Crystal & Symmetry & Case & Theory & Remark & Energy of formation [eV/atom] & experimental value \\
\hline
Sc2OSeTe & R3m & - & r²SCAN+rVV10 & doubtful: it includes the strain energy of another functional's geometry & -2.20 & - \\
ordered PbZr₀.₅Ti₀.₅O₃ & I4mm & - & WC & doubtful: it includes the strain energy of another functional's geometry & -2.44 & - \\
Zr₃GeO₈ & P2/m & - & PBE & - & -2.88 & - \\
ordered Hf₀.₅Zr₀.₅NbN₂ & Pmm2 & - & PW91 & doubtful: it includes the strain energy of another functional's geometry & -1.43 & - \\
BiSn₃Ni₃ & Cm & - & vdW-DF2 & - & 0.09 & - \\
VDy₄Ge₃ & I4/mcm & - & PBE & - & -0.65 & - \\
2H-gallium antimonide & - & B4-type starting model & r2SCAN & - & -0.22 & GaSb (F-43m): formation enthalpy = -41.8 kJ/mol (298 K) \\
Ga₄Br₇ & R-3m & - & PBEsol & - & -0.77 & - \\